Compound & Symmetry & Case & Theory & Remark & Result \\
\hline
Pt1 Se4 Sn1 & P2/m & - & r2SCAN meta-GGA & doubtful & DOS within ~0.2 eV of E_F 0.053 states/eV per atom \\
RuCo2TiSi4 & R-3m & on the lattice of RuCo2NiSi4 & DFT (PBEsol) & - & DOS within ~0.2 eV of E_F 0.662 states/eV per atom \\
Hf1 Se4 Sn1 & - & nanosheet, uniaxial Δa/a_0 = -2%, with a the shortest lattice vector & SevenNet-0 (machine-learned potential) & - & E_strain 2.207 meV atom⁻¹; uniaxial membrane stress (negative in compression) -0.851 N/m \\
Cu1 Pb2 Zr1 & P4/nmm & biaxially strained by +3.6% in the (001) plane & DFT (PBEsol) & - & DOS within ~0.2 eV of E_F 0.547 states/eV per atom; average of the two in-plane principal stresses (tension taken as positive) 3.833 GPa \\
MnNi9Ga2 & P4/mmm & - & DFT (PBE) & - & net magnetization 0.45 Bohr magnetons per atom \\
I1 Li1 O4 & I4₁/a & - & PBEsol+D3 & doubtful: the cell is unstable against strain in DFT & B_0 48 GPa \\
ordered Ta₀.₅Nb₀.₅N & P-3m1 & - & r2SCAN meta-GGA & - & DOS within ~0.2 eV of E_F 0.173 states/eV per atom \\
Ca1 O3 Zr1 & P4mm & - & DFT (PBE) & doubtful: the cell is unstable against strain in DFT & elastic modulus C11 215.1 GPa; elastic modulus C12 53.87 GPa; elastic modulus C13 81.89 GPa; elastic modulus C33 79.31 GPa; elastic modulus C44 -31.10 GPa \\